Simulation summary

When the MoO2I2···N2H4 reactant complex on the gas-phase addition pathway to MoO(NH2NH)(OH)I2 (spin multiplicity 1) is calculated with ωB97M-V//ωB97X-D3(BJ) (remark: not checked against measurements), the H(298 K) − ΣH(free reactants, 298 K) is -77.8 kJ/mol. When interstitial F in a stack of monoclinic ZrO2(010) between TiN(001) electrodes with 5.5 more O per nm² (10.8 Å from the electrode's outer plane at interface 1, in the monoclinic ZrO2, 9.2×10¹³ per cm²) is calculated with LAK (remark: one site in one model; only one void was searched; not checked against measurements), the E_f at the electrode's E_F (F2 molecule reference) is -2.43 eV. We ran r²SCAN+rVV10//rev-vdW-DF2 on C2H6* ⟶ C2H5* + H* at the Al-terminated (110) facet of γ-phase TiAl (remark: not checked against measurements; the slab's lower magnetic state isn't used) and found that its ΔE_r (each adsorbed species calculated separately) is 0.17 eV. We ran LAK + Boltzmann transport with a constant mean free path on aluminium (Al) (r²SCAN geometry) (remark: the same calculation in r2SCAN missed its lab check) and found that its initial slope dρ_H/dB of the ordinary Hall resistivity at 295 K (negative if electron-like) is -0.405 ×10⁻¹⁰ m³/C.